First-principles data

PW6B95-D3(BJ)//ωB97X-D3(BJ) run on the gas-phase protolysis NbI5 + CH3OH → Nb(CH3O)I4 + HI (remark: the same calculation in ωB97M-V missed its lab check on transition metals' reaction enthalpies) finished: reaction enthalpy at 298 K = -36.6 kJ/mol
r2SCAN-D4//PBE0-D3(BJ) run on gas-phase reaction AlH2(dmap) → AlH(dmap) + H, dmap: 1-dimethylamino-2-propoxide (remark: not checked against measurements) finished: reaction enthalpy at 298 K = 353.8 kJ/mol
r2SCAN-D4//PBE0-D3(BJ) run on gas-phase reaction GeH3(vinyl) → GeH2 + C2H4 (remark: not checked against measurements) finished: reaction enthalpy at 298 K = 151.6 kJ/mol
PBE0-D3(BJ)//ωB97X-D3(BJ) run on Zn(C2H5)2 + AlI3 → Zn(C2H5)I + Al(C2H5)I2 (gas-phase ligand exchange) (remark: not checked against measurements) finished: reaction enthalpy at 298 K = -52.7 kJ/mol
r2SCAN-D4//ωB97X-D3(BJ) run on formation of W(OH)2F4 from WOF4 and H2O via gas-phase addition (remark: not checked against measurements) finished: reaction enthalpy at 298 K = -33.9 kJ/mol
ωB97M(2)//PBE0-D3(BJ) run on gas-phase reaction AlMe3 + HF → AlMe2F + CH4 finished: reaction enthalpy at 298 K = -196.8 kJ/mol
PBE0-D3(BJ) run on the gas-phase reaction Zr(NHEt)(NMe2)3 → ZrH(NMe2)3 + HN=CHMe (remark: not checked against measurements) finished: reaction enthalpy at 298 K = 188.1 kJ/mol, reaction entropy at 298 K and 1 bar = 156 J/(mol K)
CCSD(T)//PBE0-D3(BJ) run on gas-phase reaction SiH3(OtBu) → SiH2 + tBuOH (remark: not checked against measurements) finished: reaction enthalpy at 298 K = 309.5 kJ/mol
r2SCAN-D4//ωB97X-D3(BJ) run on gas-phase ligand exchange Ru(EtCp)(dmpd) + Al(CH3)3 → Ru(EtCp)(CH3) + Al(dmpd)(CH3)2, dmpd: 2,4-dimethylpentadienyl (remark: not checked against measurements) finished: reaction enthalpy at 298 K = 269.8 kJ/mol
r2SCAN+rVV10//PBE0-D3(BJ) run on gas-phase reaction CHICO → CHCO + I finished: reaction enthalpy at 298 K = 212.3 kJ/mol
ωB97M(2)//PBE0-D3(BJ) run on gas-phase reaction SnH3(OEt) → SnH2 + EtOH (remark: not checked against measurements) finished: reaction enthalpy at 298 K = 98.3 kJ/mol
PW6B95-D3(BJ)//ωB97X-D3(BJ) run on gas-phase abstraction Ru(cymene)(tmm) + H → Ru(cyclo[C(CH(CH2)(CH3))CHCHC(CH3)CHCH])(tmm) + H2, cymene: p-cymene, tmm: trimethylenemethane (remark: the same calculation in ωB97M-V missed its lab check on transition metals' reaction enthalpies) finished: reaction enthalpy at 298 K = -11.0 kJ/mol
ωB97M-V//ωB97X-D3(BJ) run on abstraction reaction MoI4 + SiH3 → MoI3 + SiH3I in the gas phase (remark: this method missed its lab check on transition metals' reaction enthalpies) finished: reaction enthalpy at 298 K = -113.9 kJ/mol, Gibbs energy of reaction at 100 °C and 1 bar = -121.7 kJ/mol, Gibbs energy of reaction at 200 °C and 1 bar = -124.3 kJ/mol, Gibbs energy of reaction at 300 °C and 1 bar = -127.0 kJ/mol, Gibbs energy of reaction at 400 °C and 1 bar = -129.8 kJ/mol
ωB97M(2)//PBE0-D3(BJ) run on gas-phase reaction ZnH(vinyl) → Zn + C2H4 (remark: not checked against measurements) finished: reaction enthalpy at 298 K = -27.2 kJ/mol
ωB97M-V//ωB97X-D3(BJ) run on MoF5 + AlCl3 → MoClF4 + AlCl2F (gas-phase ligand exchange) (remark: not checked against measurements) finished: reaction enthalpy at 298 K = -23.9 kJ/mol, Gibbs energy of reaction at 100 °C and 1 bar = -25.0 kJ/mol, Gibbs energy of reaction at 200 °C and 1 bar = -25.6 kJ/mol, Gibbs energy of reaction at 300 °C and 1 bar = -26.3 kJ/mol, Gibbs energy of reaction at 400 °C and 1 bar = -27.1 kJ/mol
optB88-vdW//PBE0-D3(BJ) run on gas-phase reaction Co(Me-amd)2 → Co + CH3NC(CH3)N(CH3)N(CH3)C(CH3)NCH3, Me-amd: N,N'-dimethylacetamidinate (remark: not checked against measurements; a ground state's spin is unsure) finished: reaction enthalpy at 298 K = 428.4 kJ/mol
RPBE//PBE0-D3(BJ) run on gas-phase reaction CH2NH → CH2N + H finished: reaction enthalpy at 298 K = 342.8 kJ/mol
r2SCAN-D4//ωB97X-D3(BJ) run on gas-phase reaction Hf(CH3O)3Cp + SiH3NHSiH3 → Hf(N(SiH3)2)(CH3O)2Cp + CH3OH, second reactant: a molecular model of an imide bridge; surface modeled: silicon nitride (remark: not checked against measurements) finished: reaction enthalpy at 298 K = 37.5 kJ/mol
r2SCAN-D4//ωB97X-D3(BJ) run on gas-phase ligand exchange MoO2(acac)2 + AlH3 → MoH(O)2(acac) + AlH2(acac), acac: acetylacetonate (remark: not checked against measurements) finished: reaction enthalpy at 298 K = -135.6 kJ/mol
r2SCAN-D4//PBE0-D3(BJ) run on the gas-phase reaction Nb(N(CH3)2)5 → Nb(N(CH3)2)4 + N(CH3)2 (remark: not checked against measurements) finished: reaction enthalpy at 298 K = 212.8 kJ/mol
ωB97M-V//PBE0-D3(BJ) run on gas-phase reaction WO2HF → WO2 + HF (remark: not checked against measurements; spin-contaminated) finished: reaction enthalpy at 298 K = 375.1 kJ/mol, Gibbs energy of reaction at 298 K and 1 bar = 334 kJ/mol, Gibbs energy of reaction at 500 K and 1 bar = 306 kJ/mol, Gibbs energy of reaction at 700 K and 1 bar = 279 kJ/mol
ωB97M-V//PBE0-D3(BJ) run on the gas-phase reaction Ir(acac)3 + H2 → IrH(acac)2 + Hacac, acac: acetylacetonato (remark: not checked against measurements) finished: reaction enthalpy at 298 K = 77.7 kJ/mol, Gibbs energy of reaction at 298 K and 1 bar = 47 kJ/mol, Gibbs energy of reaction at 500 K and 1 bar = 24 kJ/mol, Gibbs energy of reaction at 700 K and 1 bar = 2 kJ/mol
PBE0-D3(BJ) run on the gas-phase reaction HfF3 → HfF2 + F (remark: not checked against measurements) finished: reaction enthalpy at 298 K = 649.1 kJ/mol, reaction entropy at 298 K and 1 bar = 128 J/(mol K)
ωB97M-V//ωB97X-D3(BJ) run on gas-phase abstraction TaH3Cp2 + H → TaH2Cp2 + H2 (remark: this method missed its lab check on transition metals' reaction enthalpies; strong spin-orbit coupling is left out) finished: reaction enthalpy at 298 K = -172.1 kJ/mol, Gibbs energy of reaction at 100 °C and 1 bar = -180.9 kJ/mol, Gibbs energy of reaction at 200 °C and 1 bar = -183.2 kJ/mol, Gibbs energy of reaction at 300 °C and 1 bar = -185.5 kJ/mol, Gibbs energy of reaction at 400 °C and 1 bar = -187.8 kJ/mol
rev-vdW-DF2//PBE0-D3(BJ) run on gas-phase reaction Al(CH3CH(CH2)CH3)3 → Al(CH3CH(CH2)CH3)2(CH3) + CH3CHCH2 (remark: not checked against measurements) finished: reaction enthalpy at 298 K = 75.8 kJ/mol
CCSD(T)//PBE0-D3(BJ) run on gas-phase reaction WF6 + NH3 → WF5(NH2) + HF (remark: not checked against measurements) finished: reaction enthalpy at 298 K = 38.3 kJ/mol
PBE0-D3(BJ) run on gas-phase reaction PMe3 + NH3 → PMe2(NH2) + CH4 (remark: not checked against measurements) finished: reaction enthalpy at 298 K = -18.9 kJ/mol, reaction entropy at 298 K and 1 bar = 6 J/(mol K)
r2SCAN-D4//PBE0-D3(BJ) run on gas-phase reaction Cu(OMe) → CuH + HCHO (remark: not checked against measurements) finished: reaction enthalpy at 298 K = 80.8 kJ/mol
RPBE//PBE0-D3(BJ) run on gas-phase reaction Al(N(CH3)2)2(CH3) → Al(N(CH3)2)2 + CH3 (remark: not checked against measurements) finished: reaction enthalpy at 298 K = 306.9 kJ/mol
CCSD(T)//ωB97X-D3(BJ) run on gas-phase protolysis CuCl + CH3CH(CH3)OH → Cu(CH3CH(CH3)O) + HCl (remark: the same calculation in ωB97M-V missed its lab check on transition metals' reaction enthalpies) finished: reaction enthalpy at 298 K = 112.3 kJ/mol
PBE0-D3(BJ)//ωB97X-D3(BJ) run on gas-phase reaction Ru(tmm)(CO)2 + HOSiH2OSiH2OH → RuH(OSiH2OSiH2OH)(tmm)(CO)2, second reactant: a molecular model of a pair of neighbouring silanols; surface modeled: silica; tmm: trimethylenemethane (remark: not checked against measurements; the pair has a much lower bound form, so the molecule may stay on the site instead; the new group bends back onto the metal, which a surface may not allow; a species has a lower, rearranged form; a species is a high-lying triplet, not what would really form) finished: reaction enthalpy at 298 K = 111.2 kJ/mol
PBE0-D3(BJ) run on the gas-phase reaction Ge(NEt2)2 → GeH(NEt2) + EtN=CHMe (remark: not checked against measurements) finished: reaction enthalpy at 298 K = 119.5 kJ/mol, reaction entropy at 298 K and 1 bar = 198 J/(mol K)